DFT results

Within r2SCAN ΔSCF, the point defect V_Ga in InGaZnO4 (P2/m) (Ga and Zn ordered in rows, charge -3, atom: O with 1 Ga at 1.80 Å and 2 Zn at 1.89 to 1.99 Å, 2.2 Å from the defect) (remark: such values missed their lab check) is found to have a core-level O 1s binding-energy shift (relative to the same site in the perfect crystal) of -2.08 eV, a core-level O 1s binding-energy shift (relative to the mean over O's sites in the perfect crystal) of -1.82 eV, an initial-state part of the O 1s shift (relative to the same site in the perfect crystal) of -2.12 eV and a final-state (screening) part of the O 1s shift (relative to the same site in the perfect crystal) of 0.04 eV.
the dissociation of adsorbed BH2I into adsorbed BH2 and I on Mo(321) was studied in rev-vdW-DF2 (remark: this method missed its lab check; no saddle was found on the path), where its energy of the proposed path's top above the adsorbed reactant equals 0.00 eV and its energy of the proposed path's top relative to the gas-phase reactant equals -3.35 eV.